r²SCAN+rVV10 gives the reaction EtSH → SEt* + H* (by S-H scission; EtSH = ethanethiol) on bare Cu(111) (0.88 nm² cell) a S-H distance at the transition state (a bond that the reaction breaks) of 1.68 Å, a lower bound on the transition state's imaginary frequency of 929 cm-1 and a zero-point correction to the transition-state energy (relative to the separated reactants) of -0.13 eV.